First-principles data

With r2SCAN+rVV10, we obtain for the reaction Si-H + HBr → Si-Br + H2 of one molecule with one Si-H bond in hydrogenated amorphous silicon carbonitride (SiCN:H) with 39% H (modelled as Si36N22C28H54) (at one 1.5 Å bond picked for a low transition state, with the attacked Si bonded to 1 H, 1 N and 2 C, and the leaving H to 1 Si, with the molecule beside it, before it reacts) (remark: the glass is a bond-switching model) a separation between the Si under attack and the departing H of 1.53 Å, a distance between the attacked Si and the Br of the molecule of 3.79 Å, a separation between the incoming molecule's Br and the transferred H of 1.48 Å and a H···H separation (leaving atom to transferred atom) of 1.36 Å.

With r2SCAN+rVV10, we obtain for the reaction Si-H + HF → Si-F + H2 of one molecule with one Si-H bond in amorphous SiN:H containing 20 at.% hydrogen (modeled as Si$_{44}$N$_{62}$H$_{26}$) (at one 1.48 Å bond picked for a low transition state, with the attacked Si bonded to H at 1.48, N at 1.69, N at 1.72 and N at 1.78 Å, and the leaving H to 1 Si, with the molecule beside it, before it reacts) (remark: the glass is a bond-switching model) a separation between the Si under attack and the departing H of 1.48 Å, a distance between the attacked Si and the F of the molecule of 5.08 Å, a separation between the incoming molecule's F and the transferred H of 1.01 Å and a H···H separation (leaving atom to transferred atom) of 3.84 Å.

Calculations on the reaction Si-H + H2 → Si-H + H2 of one molecule with one Si-H bond in hydrogenated amorphous silicon, with 10% H (modelled as H12Si108) (at one 1.49 Å bond picked for a low transition state, with the attacked Si bonded to 2 H and 2 Si, and the leaving H to 1 Si, with the molecule beside it, before it reacts) with r2SCAN+rVV10 (remark: a learned potential made the glass) yield a separation between the Si under attack and the departing H of 1.49 Å, a Si–H distance (attacked atom to the molecule's attacking atom) of 5.28 Å, a distance between the molecule's attacking and transferred hydrogen atoms of 0.75 Å and a H···H separation (leaving atom to transferred atom) of 4.99 Å.

Calculations on the reaction Si-H + NH3 → Si-NH2 + H2 of one molecule with one Si-H bond in a-SiCN:H with 21 at.% H (modeled as Si$_{46}$N$_{32}$C$_{26}$H$_{28}$) (at one 1.49 Å bond picked for a low transition state, with the attacked Si bonded to 1 H and 3 N, and the leaving H to 1 Si, with the molecule beside it, before it reacts) with r2SCAN+rVV10 (remark: the glass is a bond-switching model) yield a separation between the Si under attack and the departing H of 1.49 Å, a distance between the attacked Si and the N of the molecule of 3.98 Å, a separation between the incoming molecule's N and the transferred H of 1.02 Å and a H···H separation (leaving atom to transferred atom) of 4.13 Å.